Calculations on a Ga atom (bonded to 4 O; 3.49 Å from the defect) at an O vacancy holding two H (charge 0; as two H on metals; the missing O was bonded to 2 Ga and 1 Zn; nearest metals Ga at 1.7 Å, Ga at 1.9 Å, Zn at 2.0 Å, Zn at 3.8 Å and In at 3.9 Å) in amorphous InGaZnO$_4$ (a-InGaZnO$_4$) with r²SCAN (remark: not checked against measurements; a learned potential made the glass; with the core hole its sign may differ) yield a Ga 1s BE shift (initial state only) vs. mean Ga BE of the defect-free film of 0.18 eV and an initial-state Ga 1s core-level binding energy shift relative to the same atom in the defect-free structure of -0.01 eV.

Calculations on the Ca$_\text{i}$ defect in diamond cubic Si (Fd$\bar{3}$m, No. 227) (minimum-energy configuration at every charge state) with DD-r²SCAN (remark: the spin is unsure) yield a V$_{rel}$ (q = 0) of 18.8 Å^3, a slope of the defect formation energy versus biaxial strain in the (001) plane (tensile positive) for charge state 0 of -147 meV/%, a rate of change of the formation energy with uniaxial-stress tensile strain along [110], q = 0, lowest value over orientations of -74 meV/% and a strain derivative of the defect formation energy for uniaxial stress along [110] (tensile strain positive), charge state 0, maximum over defect orientations of -64 meV/%.

With r²SCAN+rVV10, we obtain for wurtzite Al0.83Sc0.17N with In on 16.7% of the cation sites (stress-free, one quasi-random Al32Sc8In8N48 cell) (remark: this method missed its lab check) a piezoelectric coupling coefficient k$_t$^2 of 9.4 %.

Calculations on Ru-capped fcc Rh(100) (thin cap, melt-quenched) (layer atom density 28 per nm², sample mean (N = 2), simulation cell area 116 Å²) with r²SCAN + Boltzmann transport (remark: this method missed its lab check; a learned potential made the layer; so thin a layer can crystallize, which makes the result depend on the cell) yield a non-specularity 1 − p of electron scattering (0 if specular) of 0.471 and a dρ/d(1/t) per surface in the thick-film limit of 3.13 μΩ cm nm.

With ωB97M-V//ωB97X-D3(BJ), we obtain for electron-impact ion-pair formation of Co⁺ and Br⁻ from gas-phase CoBr (remark: not checked against measurements; the double hybrid and the other functionals disagree) an E$_{th}$ (thermochemical, 0 K) of 7.59 eV.

Calculations on the band of the antisymmetric N-H stretch of weakly hydrogen-bonded NH2 bonded to Al (2 modes per cell) at the reacting site before the step N-H* + SiMe3(NMe2) → N-SiMe3* + HNMe2 on AlN(10$\bar{1}$0) passivated with one NH$_2$ group on every outermost Al and one H atom on every outermost N (0.9 nm² supercell) with r²SCAN+rVV10 (remark: rough for a hydrogen-bonded group) yield a fundamental frequency in the Morse oscillator model of 3397 cm^-1.

Calculations on conversion of the ring substituent C(CH)(CH$_3$) to C(C)(CH$_3$) in adsorbed cyclo[C(C(CH)(CH$_3$))CHCHC(CH$_2$)CHCH] by O*, with formation of OH*, on Ru(0001) with RPBE//rev-vdW-DF2 yield an activation energy relative to the separately adsorbed reactants of 1.35 eV.

With PBEsol ΔSCF on r²SCAN+rVV10 geometries, we obtain for an O atom (bonded to C) of gaseous formaldehyde (HCHO) (molecule in vacuo) an O 1s CEBE (vs. vacuum, calibrated to one measured line) of 539.61 eV and an oxygen 1s core-electron binding energy shift (ΔCEBE) from O bonded to 2 H in gaseous H$_2$O of -0.29 eV.